Calculated properties

At the RPBE//rev-vdW-DF2 level, PtF6 adsorbed on Pt(111) (remark: the same calculation in rev-vdW-DF2 missed its lab check) shows an adsorption energy ΔE$_{ads}$ (exothermic negative) of -2.19 eV and a ΔE$_{f}$ (vs. Pt(s), HF(g), H$_{2}$(g)) of 6.38 eV.

According to r²SCAN on HSE06 geometries, S substituting for O neighboring a Hf vacancy defect in monoclinic HfO$_{2}$ in No. 14 (charge -1, spin 1/2, on the O site with 3 Hf at a mean 2.08 Å, about C1 symmetry, nucleus: O with 3 Hf at 2.06 to 2.11 Å, 3.11 Å from the atom with the most spin) (remark: this charge is never the stable one; in a test radical the isotropic part was over 25% off the all-electron value) has a ¹⁷O Fermi contact term of -15.2 MHz and a uniaxial hyperfine constant b of the oxygen-17 nucleus (A∥ = a + 2b) of -5.51 MHz.

At the hybrid DFT (HSE06) level, a Zn atom (bonded to 3 O at 1.94 to 2.01 Å and 1 N at 2.01 Å; bonded to the added N; 2.3 Å into the amorphous InGaZnO4 from the interface) at N on O's site with added H (charge +6; 0.2 Å into the amorphous InGaZnO4 from the interface) in a stack of model 2 of the amorphous SiO$_{2}$/amorphous InGaZnO$_{4}$ heterostructure (remark: one small model of the interface; includes a wider rearrangement of the stack; an unsure alignment) shows a q_Zn (IAO, ground state) of 1.52 e.

At the rev-vdW-DF2 level, Cl loss from MoOCl$_{4}$* to give MoOCl$_{3}$* and Cl* on the Si-terminated (112) facet of tetragonal-phase MoSi$_{2}$ already covered by 6.5 Cl adatoms per nm² (1.24 nm² of surface per periodic cell) (remark: the saddle has no imaginary mode on a rigid slab; the surface itself rearranges; the layer rearranges into a higher form than its reference, and a lower one may exist; may include a further rebuilding of the surface) shows a transition-state Mo–Cl bond length for the bond being broken of 3.18 Å, a net charge on the adsorbate at the saddle point (Bader partitioning) of -2.26 e and a ZPE correction to the forward barrier of 0.01 eV.

According to DFT (r2SCAN), Au on Si's site next to S on Si's site in diamond cubic Si in Fd-3m (net spin 1 μB at charge 0 and 0 μB at charge -1) (remark: from an extrapolated curve; such values missed their lab check) has a Franck–Condon relaxation energy in charge state 0 after a vertical transition from charge state -1 of 0.12 eV and a Huang–Rhys factor S for relaxation in charge state 0 from the geometry of charge state -1 of 7.8.

At the DFT (r2SCAN) level, cubic BAs in No. 216 (stretched along [111] with all other stress components relaxed to a constant 4 GPa hydrostatic pressure, stress and strain in excess of their hydrostatic values) shows a length of the most stretched B–As bond at 0% tensile strain of 2.054 Å, a length of the most stretched B–As bond at 1% tensile strain of 2.069 Å, a length of the most stretched B–As bond at 2.5% tensile strain of 2.094 Å, a length of the most stretched B–As bond at 5% tensile strain of 2.138 Å, a length of the most stretched B–As bond at 7.5% tensile strain of 2.188 Å and a length of the most stretched B–As bond at 10% tensile strain of 2.245 Å.

At the RPBE//rev-vdW-DF2 level, AlH2(N(CH3)2) adsorbed on Al-terminated Ni2Al3(10-11) (remark: the same calculation in rev-vdW-DF2 missed its lab check) shows an adsorption energy ΔE$_{ads}$ (exothermic negative) of -1.81 eV and a ΔE$_{form}$ (ref. Al(s), CH$_{4}$(g), NH$_{3}$(g), H$_{2}$(g)) of 0.96 eV.

According to binary-encounter-Bethe (BEB) theory on Hartree-Fock orbitals with an ωB97M-V threshold, gaseous TiI3 (name: titanium triiodide) (remark: not checked against measurements; its ionization threshold is unsure) has a total electron-impact ionization cross section at 10 eV of 0.0507 Å².

According to DFT (r2SCAN), an In atom (neighbours O at 2.07, 2.14, 2.16 and 2.33 Å; H at 1.81 Å; nearest metal Zn at 3.30 Å; 1.81 Å from the defect) at an O vacancy holding two H (charge +2; as one H on metal and a hydroxyl; the missing O was bonded to 3 In; nearest metals In at 1.9 Å, In at 2.2 Å, In at 2.7 Å, In at 3.1 Å and In at 3.3 Å) in amorphous ternary oxide containing indium and zinc in a mole ratio of 5 to 1 (remark: not checked against measurements; a learned potential made the glass; without the cell's charged background, about 0.2 eV higher per unit of positive charge; with the core hole its sign may differ) has an initial-state In 1s core-level binding energy shift relative to the In average in the defect-free film of 0.81 eV and an In 1s binding energy shift in the initial-state approximation, relative to the same atom without the defect of 0.60 eV.

At the DFT (r2SCAN) level, BP (F-43m) with Si replacing 1.56% of the P atoms (6.7×10²⁰ cm⁻³) (regularly spaced neutral dopants, constrained to the pristine r2SCAN cell, no SO coupling) (remark: the same calculation in HSE06 missed its lab check) shows a calculated ΔE$_{g}$ (undoped host, same hole density, jellium background) of 0.010 eV, an optical effective mass of the undoped host with the same number of holes in a jellium background of 0.395 m₀ and an unscreened intraband plasma energy ħω_p of the undoped host cell charged with an equal number of holes in jellium of 1.53 eV.

At the DFT (r2SCAN) level, an O atom (bonded to 1 In, 1 Ga and 1 Zn at 1.85 to 2.11 Å) in amorphous oxide with a metal composition of In:Ga:Zn = 1:2:1 (pristine structure from quench run 6) (remark: such values missed their lab check; a learned potential made the glass) shows a ¹⁷O QCC (C_Q) of 5.37 MHz and an electric field gradient asymmetry parameter of 0.67.

According to ωB97M-V/SMD//B3LYP-D4, the aqueous cleavage of the Ti-N bond of TiF3-NHTi(OH)3 (a cluster model of the oxidised surface of a nitride of Ti) by F⁻ (3 further explicit waters, etchant at 1 mol/L, a path on which the metal first binds the new group) (remark: this method missed its lab check; no saddle was found, so a constrained structure stands in for it; includes the metal's uptake of water; the metal may hold too few waters; forms with a further bridge, which can be much lower, were left out) has a relative electronic energy of TS2 (Ti-N scission, separated reactants as zero) of -149.9 kJ mol⁻¹.

According to binary-encounter-Bethe (BEB) theory on G0W0 levels//ωB97X-D3(BJ), gaseous SiCl3(NH3) (name: amminetrichlorosilicon) (remark: this method missed its lab check) has a maximum total electron-impact ionization cross section of 17.3 Å².

At the DFT (r2SCAN) level, ordered Fe-for-Mo substitution (1 per 16 Mo sites) in Mo in No. 229 (Mo$_{15}$Fe cell in Pm-3m, no net charge) (remark: good to about 1 Å³) shows a volume change per Fe atom relative to the pure host of -2.9 Å3.

At the r²SCAN on r²SCAN+rVV10 geometries level, a head-to-tail 90° (101) domain wall in tetragonal PbTiO$_{3}$ containing a substitutional Hf_Ti defect (q = 0, defect site (0.5, 0.5, 0.5) in the nonpolar parent cell, 89 Å² of wall per defect) (remark: not checked against measurements) shows a defect binding energy at the domain wall, where positive values favor binding of 0.132 eV and an energy difference between the two domains (absolute value) of 0.001 eV.

According to r²SCAN+rVV10, the TiN(100) surface carrying 1.4 adsorbed iodine atoms per nm², with no adsorbates beforehand (simulation cell with a 0.71 nm² cross-section parallel to the surface) (remark: from a provisional projection) has a pre-modification mean ICOHP of the back bonds to N that survive, at surface Ti that becomes bonded to 1 added I of -3.52 eV and a bond-averaged ICOHP for intact back bonds from surface Ti with 1 added I to neighboring N, after modification of -3.15 eV.